LDA (VWN) predicts that intermetallic Ti2WCu (P4/mmm, no. 123) has a density of states within about 0.2 eV of the Fermi level of 0.981 states/eV per atom and a mean Fermi velocity of 3.270 10⁵ m/s. DFT-r2SCAN gives a (10-10)-cut slab of barium yttrium sulfide (Ba2YS3) (~14 Å thick, indexed on the ordered crystal's axes, outermost Ba replaced by Sr) a density of states within about 0.2 eV of the Fermi level of 0.317 states/eV per atom. DFT (LDA) gives a (100) slab of tungsten titanium silicide (WTiSi2) (Pmn21, no. 31) (slab thickness = 7.9 Å) a density of states within about 0.2 eV of the Fermi level of 0.760 states/eV per atom. v2-sregTM predicts that a (101)-cut slab of intermetallic Ta2Al (t ≈ 10 Å, outermost Al atoms replaced with Ga) has a density of states within about 0.2 eV of the Fermi level of 0.794 states/eV per atom. DFT-PBEsol gives Mg2Rh3In (Cmmm) a density of states within about 0.2 eV of the Fermi level of 0.405 states/eV per atom, a shear modulus (Hill average) of 74.73 GPa, a Young's modulus (Hill average) of 191.2 GPa, a Poisson's ratio (Hill average) of 0.279, a longitudinal speed of sound in a polycrystal of 5.325 km/s and a transverse speed of sound in a polycrystal of 2.946 km/s. v2-sregTM gives intermetallic Au3Ag7 (C2/m, no. 12) (remark: doubtful) a density of states within about 0.2 eV of the Fermi level of 0.219 states/eV per atom. HSE12s gives a (010)-cut slab of Sc2ZrNiAu2Al3 (film thickness ca. 12 Å, Miller–Bravais indices {10-10} in the hexagonal parent, Ag substitution at the outermost Au positions) a density of states within about 0.2 eV of the Fermi level of 0.582 states/eV per atom. DFT-r2SCAN gives a (100) slab of intermetallic CrPd8 (I4/mmm, no. 139) (slab thickness = 16.4 Å) (remark: not the ground state) a density of states within about 0.2 eV of the Fermi level of 1.508 states/eV per atom, a spin polarisation near the Fermi level of 45.18 % and a largest spin moment on one atom of 3.380 μB. DFT-HSE06 gives a (010)-cut slab of intermetallic Sc2Ni2Zn (~8 Å thick, indexed on the ordered crystal's axes, outermost Ni replaced by Pt) a density of states within about 0.2 eV of the Fermi level of 0.545 states/eV per atom, a spin polarisation near the Fermi level of 17.53 % and a largest spin moment on one atom of 0.339 μB. DFT-PBEsol gives the (110) surface of Rh8Al (I4/mmm) (22.7 Å film) a density of states within about 0.2 eV of the Fermi level of 1.481 states/eV per atom. WC predicts that a (100) slab of La3Ni2N3P2 (I4/mmm, no. 139) (slab thickness = 7.5 Å) has a density of states within about 0.2 eV of the Fermi level of 0.532 states/eV per atom. DFT (LDA) gives the (10-10) surface of Cs2BiF6 (P-3m1) (5.6 Å film) (remark: doubtful: the average over energy may be far from the value at the Fermi level itself, and can even change the other way) a density of states within about 0.2 eV of the Fermi level of 0.564 states/eV per atom. DFT-PBEsol gives a (010) slab of intermetallic Cu7Zn2Ga2 (Imm2, no. 44) (slab thickness = 5.4 Å) (remark: doubtful) a density of states within about 0.2 eV of the Fermi level of 0.420 states/eV per atom. DFT-PBEsol gives a (100) slab of intermetallic BaMgAg2In (I-4m2, no. 119) (slab thickness = 4.5 Å) (remark: doubtful) a density of states within about 0.2 eV of the Fermi level of 0.507 states/eV per atom. DFT-PBEsol gives a (101) slab of iron cobalt nitride (Fe6Co2N) (I4/mmm, no. 139) (slab thickness = 4.1 Å) a density of states within about 0.2 eV of the Fermi level of 1.030 states/eV per atom, a spin polarisation near the Fermi level of -41.83 % and a largest spin moment on one atom of 2.279 μB. DFT-r2SCAN gives intermetallic Fe5Ga (C2/m, no. 12) a density of states within about 0.2 eV of the Fermi level of 0.479 states/eV per atom, a spin polarisation near the Fermi level of -23.37 % and a largest spin moment on one atom of 2.728 μB. rev-vdW-DF2 gives a (101) slab of lanthanum chromium phosphide (LaCr2P2) (I4/mmm, no. 139) (slab thickness = 7.1 Å) a density of states within about 0.2 eV of the Fermi level of 0.798 states/eV per atom, a spin polarisation near the Fermi level of -0.66 % and a largest spin moment on one atom of 2.627 μB. DFT-PBEsol predicts that niobium molybdenum ruthenium carbide (NbMoRuC) (P-6m2, no. 187) has a density of states within about 0.2 eV of the Fermi level of 0.590 states/eV per atom, a shear modulus (Hill average) of 120.0 GPa, a Young's modulus (Hill average) of 314.7 GPa, an elastic constant C11 of 466.5 GPa, an elastic constant C12 of 162.9 GPa and an elastic constant C13 of 186.3 GPa. DFT-PBEsol predicts that a (110) slab of intermetallic CoAg3Zn4 (P4/mmm, no. 123) (slab thickness = 6.0 Å) (remark: doubtful) has a density of states within about 0.2 eV of the Fermi level of 0.558 states/eV per atom. WC predicts that intermetallic Ti2Pd2Sn (R-3m, no. 166) has a density of states within about 0.2 eV of the Fermi level of 0.871 states/eV per atom, a spin polarisation near the Fermi level of 44.87 % and a largest spin moment on one atom of 0.524 μB. DFT-PBEsol predicts that intermetallic TiMnAl2 (P4/mmm, no. 123) has a density of states within about 0.2 eV of the Fermi level of 0.702 states/eV per atom, a mean Fermi velocity of 3.000 10⁵ m/s, a spin polarisation near the Fermi level of -19.99 %, a shear modulus (Hill average) of 81.84 GPa, a Young's modulus (Hill average) of 203.0 GPa and an elastic constant C11 of 247.4 GPa. WC predicts that a (100)-cut slab of intermetallic Y3Sc7 (≈8-Å-thick layer, film plane {110} in the underlying cubic frame) has a density of states within about 0.2 eV of the Fermi level of 2.009 states/eV per atom. DFT-r2SCAN predicts that the (0001) surface of Pd6Ga8Al (R-3) (10.3 Å film) (remark: doubtful) has a density of states within about 0.2 eV of the Fermi level of 0.395 states/eV per atom. WC predicts that intermetallic SrIn5 (Cmmm, no. 65) has a density of states within about 0.2 eV of the Fermi level of 0.394 states/eV per atom.